LiGe3SbTe5 [R3m, no. 160] | HSE06 hybrid DFT | HSE06 maximum zone-center phonon frequency without the non-analytical term correction: 238 cm⁻¹ | HSE06 integrated intensity of the strongest infrared band: 5140 km/mol per formula unit | total IR intensity per unit volume (HSE06): 38.36 km/mol per Å³ | strongest IR line intensity normalized to the sum of all IR intensities, calculated with HSE06: 49 % | wavenumber of the most intense infrared band calculated with HSE06: 51 cm⁻¹
Na6GaGe2 [R-3m], (01-12) surface | r2SCAN+rVV10 | work function φ: 2.20 eV